First-principles data

Ni₂Ba₂O₅ (R-3m) was studied in r²SCAN+U, where its bulk modulus B equals 90 GPa.
BeHgS₂ (I-42d) was studied in QSGW with the vertex, where its bandgap Eg (QSGW + vertex) equals 2.96 eV and its Eg^dir (QSGW + vertex) equals 2.96 eV.
Within r2SCAN, a (011)-oriented beta-TiAl₂O₅ surface is found to have a VBM depth below vacuum of 7.2 eV.
Within spin-polarised G₀W₀@HSE06 (with r²SCAN+U's spin-orbit coupling added), VCrFe₂O₆ (R3) (start: HSE06) is found to have a HSE06+G0W0 band gap with spin-orbit coupling of 2.17 eV, a splitting between majority- and minority-spin CBMs (HSE06-based G0W0, SOC included) of 1.82 eV and a HSE06+G0W0+SOC energy of the lowest empty d level relative to the conduction band minimum of 0.00 eV.
Li2BaFeAlAs2P (Pmmn) was studied in r2SCAN, where its maximum local magnetic moment equals 2.65 μ_B, its μ_0M_s equals 0.00 T, its magnitude of the spin polarisation of the Fermi-level density of states equals 0.00 % and its energetic preference for ferromagnetism over the lowest-lying alternative ordering equals -345 meV per magnetic atom.
Within r2SCAN, Mg3Ru2In5 (Pmm2) is found to have a volume of 22 A^3/atom.
Within r2SCAN, a (20-1)-oriented FeSc₂ surface (P-1) is found to have a work function φ of 3.0 eV.
Within r²SCAN+U, Mo₂CrF₉ (Cmcm) is found to have a maximum local magnetic moment of 2.41 μ_B, a μ_0M_s of 0.00 T and an energetic preference for ferromagnetism over the lowest-lying alternative ordering of -13 meV per magnetic atom.
FeSi3O8 (P2) was studied in r²SCAN+U, where its calculated minimum direct energy gap equals 0.48 eV.
Within r2SCAN, Re₂Ta₃C₃ (I4/mmm) is found to have an E_f of -0.6 eV per atom.
Within r²SCAN+U+rVV10, BiNi2AlO6 (P4/nmm) is found to have a volume of 11 A^3/atom.
Cr5B3 (I4/mcm) was studied in isotropic Eliashberg theory in r²SCAN, where its isotropic Eliashberg Tc (r2SCAN) equals 4.3 K.
ZrN₂O₅ (P-1) was studied in HSE06+D3, where its calculated minimum direct energy gap equals 4.47 eV and its theoretical density equals 3.19 g/cm3.
Within r2SCAN, ZrAl₂NiN₄ (Pmm2) is found to have a calculated Eg of 0.0 eV.
The (101) surface of TeO3 (P41212) was studied in r2SCAN (remark: perhaps lowered by a distortion), where its surface energy γ equals 0.1 J m⁻².
a (001)-oriented VNb₁₆TiCr₂O₁₄ surface (P4/mmm) was studied in r2SCAN, where its surface energy γ equals 1.2 J m⁻².
Fe6InSn (P-6m2) was studied in r2SCAN, where its theoretical density equals 8.37 g/cm3, its decomposition energy (negative if stable) equals 74 meV/atom, its crystal binding energy relative to isolated atoms equals 4.13 eV per atom and its DOS at the Fermi level equals 0.42 per eV per atom.
a (311)-oriented Cr₄AlLiS₈ surface (F-43m) was studied in r2SCAN, where its surface energy γ equals 0.7 J m⁻².
Within HSE06, Sr2Pb2HoCu3O8 (P4/mmm) (remark: 4f levels left out) is found to have a calculated Eg of 2.2 eV.
Within HSE06+D3, Cu₅Se₃ (P4₂/mnm) is found to have a maximum local magnetic moment of 0.14 μ_B and a μ_0M_s of 0.08 T.
SnY₂BaSe₆ (P2₁/m) was studied in r2SCAN, where its calculated minimum direct energy gap equals 0.79 eV.
CoHf₂SrP₄ (Cmcm) was studied in r2SCAN, where its volume equals 20 A^3/atom.
a (0001)-oriented 2H-MoSe₂ surface (P6₃/mmc) was studied in r²SCAN+rVV10, where its surface energy γ equals 0.2 J m⁻².
Al₂Mg₂O₅ (Amm2) was studied in r2SCAN, where its E_f equals -3.2 eV per atom.
AlOs₃Tc₄ (P-1) was studied in r2SCAN, where its volume equals 14 A^3/atom.
Within r2SCAN, Ba₂As (R-3m) is found to have an E_f of -1.1 eV per atom.
Within diffusion Monte Carlo on cohesion (with LDA's fixed nodes), MgZr(BO3)2 (R-3) is found to have an E_coh (DMC) of 6.74 eV per atom.
Within r2SCAN, NiB₈ (P-1) is found to have an E_f of 0.0 eV per atom.
Re₂MoNaO₆ (P-1) was studied in r2SCAN, where its volume equals 11 A^3/atom.
Within r2SCAN, Ni₃CoMg₂ (R-3m) is found to have an E_f of -0.1 eV per atom.
Cu₉Ge (P-1) was studied in r2SCAN, where its volume equals 12 A^3/atom.
Within r2SCAN, NiLiB₆ (Cmce) (nonmagnetic calculation) is found to have a theoretical density of 3.37 g/cm3 and a crystal binding energy relative to isolated atoms of 5.40 eV per atom.